DFT results

At the isotropic Eliashberg theory in r2SCAN level, Nb₇YZn₂ (space group P4/mmm) shows a superconducting T_c within the isotropic approximation to Eliashberg theory of 15.6 K. At the DFT (r2SCAN) level, platinic oxide (PtO₂) (space group Fd3̄m) shows a formation energy per atom of -0.55 eV atom⁻¹. In the lab, PtO2 (phase not stated) shows a formation enthalpy of -134 kJ/mol (298 K). According to DFT (PBEsol), Li2AgIn (space group F-43m) has an ω_ln of 12.1 meV, an intrinsic London penetration depth of 31 nm, an intrinsic coherence length ξ_0 of 7611 nm and a product λ⟨ω²⟩ of EPC constant and mean square phonon frequency of 169 meV². According to hybrid DFT (HSE06), Ba₂F₂Se₃Si (space group Pnma) has a calculated E_gap of 3.54 eV. According to HSE06+D3, Br₂ClY₂ (space group C2/m) has a formation energy per atom of -1.91 eV atom⁻¹. At the r2SCAN+rVV10 level, half-Heusler AsIrZr (space group F4̄3m) shows a highest hole effective mass in any crystal direction of 0.50 m_e, a splitting between the top two valence bands at the VBM of 0.00 eV, a minimum energy separation to the next conduction band for states near the CBM of 2.04 eV, a minimum energy spacing between the highest and second-highest valence bands near the band edge of 0.00 eV and a heavier-carrier mean m* of 0.50 m_e. At the DFT (r2SCAN) level, Al₅Li₃ (space group Cmmm) shows a cell volume per atom of 16.1 Å3/atom. According to DFT (r2SCAN), chalcopyrite AgFeSe2 (space group I-42d) has a formation energy per atom of -0.32 eV atom⁻¹. According to DFT (r2SCAN), GaSiSr (space group P6₃/mmc) has a formation energy per atom of -0.55 eV atom⁻¹. According to DFT (r2SCAN), La4MgO6Te (space group P4/mmm) has a calculated min. direct gap of 2.08 eV. At the hybrid DFT (HSE06) level, double perovskite Ba₂NbO₆Sc (space group Fm3̄m) shows a calculated min. direct gap of 4.23 eV. At the DFT (r2SCAN) level, IrLi₂Pd (space group R3̄m) shows a mass density of 9.70 g/cc, an E_hull (compound itself excluded from the hull) of 26 meV/atom, a cohesion energy of 3.92 eV atom⁻¹ and a total density of states (TDOS) at E_F of 0.51 per eV per atom.